| crystal | case | theory | remark | result |
|---|---|---|---|---|
| amorphous SiO₂ slab bearing 4.1 OH per square nanometer of surface | band of the O-H stretch of weakly hydrogen-bonded OH bonded to Hf and Si (one mode per cell) at the reacting site before the step O-H* + (O)2HfCl2* → (O)3HfCl* + HCl (earlier: HfCl4 binds at O-H and loses Cl as HCl, then the grafted group loses Cl as HCl to another O-H), 1.5 nm² cell | rev-vdW-DF2 | one small patch, and a learned potential made the glass | average interatomic distance in the bonds that stretch 0.983 Å |
| otherwise H-covered Si(110) | band of the symmetric Si-Cl stretch of Cl bonded to Si (mixed with the motion of the slab's own bonds; Si-Si stretch of Si bonded to three Cl and Si; the lower in wavenumber of 2 such; one mode per cell) at the reacting site after the step SiCl4(g) → SiCl3* + Cl* (at two bonded surface atoms (bare Si and bare Si)), 1.3 nm² cell | r²SCAN+rVV10 | the product may have lower forms | average interatomic distance in the bonds that stretch 2.047 Å; Cartesian interatomic force constant along the bond 14.5 eV/Å² |
| hydroxyl-covered monoclinic HfO₂(001) with 7.6 bridged OH groups per nm² | band of the antisymmetric Hf-O stretch of O bonded to three Hf (mixed with the bend of OH bonded to three Hf; antisymmetric Hf-O stretch of OH bonded to two Hf; the 2nd highest in wavenumber of 3 such; one mode per cell) at the reacting site after the step O-H* + HfCl4 → O-HfCl3* + HCl, 1.1 nm² cell | GGA-PBEsol | the product may have lower forms | average interatomic distance in the bonds that stretch 2.048 Å |
| hydroxyl-covered monoclinic ZrO₂(001) with 7.5 bridged OH groups per nm² | band of the Zr-O stretch of OH bonded to two Zr (mixed with the bend of OH bonded to two Zr; one mode per cell) at the reacting site after the step O-H* + MoO2Cl2 → O-MoO2Cl* + HCl, 1.1 nm² cell | GGA-PBEsol | the product may have lower forms | average interatomic distance in the bonds that stretch 2.146 Å |